Simulation summary

compound; system; method; remark; vertical charge transition level above the Si0.5Ge0.5 VBM (charge -1 → 0) [eV]; relaxation energy after the vertical transition from charge -1 to 0 [eV]; ΔQ (0/-1) [amu^½ Å]
interstitial O near the interface of SiO2 on Si0.5Ge0.5(001) strained to Si; 0.3 Å into the amorphous SiO2 from interface 1, bonded to 2 Si at charge 0, bonded to 2 Si at charge -2; HSE06 hybrid DFT; "one site in one model; one charge is only metastable; its rebonding leaves an atom further out short of a bond; this method missed its lab check; includes rebonding"; -0.23; 3.59; 17.0